Simulation summary

Compound, Space group, System, Method, Result
InP, F-43m, "stretched along [111] with all other stress components relaxed to a constant 2 GPa hydrostatic tension, stress and strain in excess of their hydrostatic values", RPBE, σ_true at 1% tensile strain 0.89 GPa; σ_true at 2.5% tensile strain 2.12 GPa; σ_true at 5% tensile strain 4.00 GPa; σ_true at 7.5% tensile strain 5.53 GPa; σ_true at 10% tensile strain 6.58 GPa; σ_true at 11.2% tensile strain 6.86 GPa
Mo, Im-3m, "under uniaxial tension along [110], all other stress components relaxed", DFT (PBEsol), σ_true at 15% tensile strain 33.4 GPa; σ_true at 17.5% tensile strain 37.0 GPa; σ_true at 20% tensile strain 39.7 GPa